{"compound": "H-passivated Si(001)-(2×1) with −1.5% biaxial in-plane strain", "system": "reaction SiH2(g) + H* → SiH3* (insertion in a surface bond) at a surface Si atom, cell cross-section 2.29 nm² parallel to the surface", "method": "ωB97M-V//r²SCAN+rVV10 with a CCSD(T) cluster correction", "remark": "not checked against measurements; a structure isn't fully relaxed", "reaction energy (from the separated reactants to the product) [eV]": -2.74}
{"compound": "the reaction Ta(NH3)Cl2* → Ta(NH3)Cl* + Cl* on N-terminated ε-TaN(10-11)", "method": "rev-vdW-DF2", "remark": "this method missed its lab check", "activation barrier from the adsorbed reactant [eV]": 0.21}
{"compound": "β-Ga2O3", "system": "tungsten at the gallium position, Ga site surrounded by 6 O atoms averaging 2.00 Å away, m_tot(q = +2) = 1 μB, m_tot(q = +1) = 2 μB", "method": "DD-r²SCAN", "remark": "the carrier changes its orbital on the way; the host also self-traps holes; from an extrapolated curve; such barriers missed their lab check, and real ones can be far lower", "classical capture barrier from the configuration-coordinate curves (hole capture at charge +1) [eV]": 1.53}
{"compound": "oxygen vacancy in TiN(001)/a-Al2O3/TiN(001) stack with oxygen content raised by 5.2 atoms per nm²", "system": "site in the amorphous Al2O3 film with 3 Al bonds, 3.9 Å from the electrode's outermost plane at interface 1, 8.6×10¹³ cm⁻²", "method": "r²SCAN", "remark": "one site in one model; not checked against measurements", "formation energy at the electrode's Fermi level (against O2 molecules) [eV]": 4.46, "scavenging energy to move this site's O into the electrode (negative if favourable) (between the electrode's inner atoms) [eV]": 5.96, "scavenging energy to move this site's O into the electrode (negative if favourable) (in a vacancy of N that the electrode already has) [eV]": -0.40, "energy to move this site's O to the nearer interface (negative if favourable) [eV]": 2.22}
{"compound": "amorphous SiO2 surface at a coverage of 4.1 OH per nm²", "system": "C atom (in a molecule with no bond to the surface; bonded to 2 H and 2 C) of intact adsorbed (2,4-dimethylpentadienyl)(ethylcyclopentadienyl)ruthenium, coverage 0.69 × 10¹⁴ cm⁻²", "method": "r²SCAN ΔSCF on r²SCAN+rVV10 geometries", "remark": "not checked against measurements; one small patch, and a learned potential made the glass; the surface is metastable, as it has a lower form", "core-level C 1s binding-energy shift (relative to C bonded to 2 H and 2 C in gaseous Ru(EtCp)(dmpd)) [eV]": -0.34, "initial-state part of the C 1s shift (relative to C bonded to 2 H and 2 C in gaseous Ru(EtCp)(dmpd)) [eV]": 0.29, "final-state (screening) part of the C 1s shift (relative to C bonded to 2 H and 2 C in gaseous Ru(EtCp)(dmpd)) [eV]": -0.63}
{"compound": "SiI3OC(CH3)(CHC(CH3)(O)) adsorbed on Si-terminated CoSi2(111)", "method": "detailed balance with unit sticking on rev-vdW-DF2", "remark": "this method missed its lab check on binding energies; a lower, chelated state may have been missed", "log10 of the desorption rate constant in s⁻¹ (200 °C)": 5.9, "log10 of the desorption rate constant in s⁻¹ (300 °C)": 8.4, "log10 of the desorption rate constant in s⁻¹ (400 °C)": 10.1}
{"compound": "amorphous indium-zinc oxide (1:1 In:Zn)", "system": "O atom (bonded to 4 Zn; 2.95 Å from the defect) at interstitial H (charge -1; as H on metal; nearest metals Zn at 1.7 Å, In at 1.8 Å, In at 3.1 Å, Zn at 3.1 Å and In at 3.3 Å)", "method": "r²SCAN", "remark": "such values missed their lab check; a learned potential made the glass; usually not the lowest form at this charge; includes a lasting rearrangement of the glass", "quadrupole coupling C_Q of ¹⁷O [MHz]": 1.86, "field-gradient asymmetry η": 0.15}
{"compound": "Cr-doped layered hexagonal AlN (8.33% of cation sites, layers held flat)", "system": "σ = 0, single SQS configuration, Al44Cr4N48", "method": "HSE06 on r²SCAN+rVV10 geometries", "remark": "not checked against measurements", "energy relative to the wurtzite phase [meV per formula unit]": 144.7}
{"compound": "near-interface regular Hf–O bond, a-HfO2 on a-SiO2", "system": "2.1 Å into the amorphous HfO2 from interface 1, total charge 0, reaction: among the atoms of Hf-O + H2O, a step that breaks Hf-O, Hf-O, Hf-O and O-H and forms Hf-O, Hf-O, Hf-O, Hf-O, Hf-O and O-H", "method": "HISS", "remark": "one path at one site in one model; not checked against measurements", "reaction energy (final less initial state) [eV]": 1.54}
{"compound": "dissociation of gaseous ZrF(OH)2⁺ into Zr(OH)2 and F⁺", "method": "ωB97M-V//ωB97X-D3(BJ)", "remark": "not checked against measurements; a ground state's spin is unsure", "dissociation energy at 0 K [eV]": 17.64}
{"compound": "two-atom system of uncharged Mo and Re in free space", "system": "lowest electronic state found, head-on collision, vs. center-of-mass energy", "method": "scalar-relativistic MP2", "remark": "not checked against measurements; lacks spin-orbit coupling, which matters here", "distance of closest approach (at 100 eV) [Å]": 1.146}
{"compound": "Mo(HF)NF(ads) on β-Mo2N(001) (Mo/N-term.)", "method": "r²SCAN+rVV10//rev-vdW-DF2", "remark": "the same calculation in rev-vdW-DF2 missed its lab check; some starts fell apart, so it may be short-lived", "formation energy (against Mo(s), HF(g), NH3(g) and H2(g)) [eV]": -1.22}